Calculated properties

According to r2SCAN, Ru2AgGe in P1 has an energy above the lowest-energy combination of other phases of 69 meV/atom and a density of states at the Fermi level of 0.46 per eV per atom. At the r2SCAN level, monoclinic Cs5Li3Al6TiF30 in Cm, no. 8 shows an energy above the lowest-energy combination of other phases of 16 meV/atom. According to r2SCAN+U, Ba3LaMo3O12 in P-1 has an energy above the lowest-energy combination of other phases of 26 meV/atom. According to r2SCAN+U, monoclinic Fe3CrO6 in Cm, no. 8 has an energy above the lowest-energy combination of other phases of 48 meV/atom.